Simulation summary

At the HSE06 on r2SCAN geometries level, a Ga atom (bonded to 4 O; 2.49 Å from the defect) at interstitial H (charge -1; as H on metal; nearest metals Ga at 1.6 Å, Ga at 2.5 Å, In at 2.7 Å, Ga at 3.2 Å and Ga at 3.8 Å) in low-density amorphous InGaZnO₄ (5.24 g/cm³) (remark: such values missed their lab check; a learned potential made the glass; usually not the lowest form at this charge) shows a ⁷¹Ga quadrupole coupling C_Q (eQV_zz/h) of 14.4 MHz.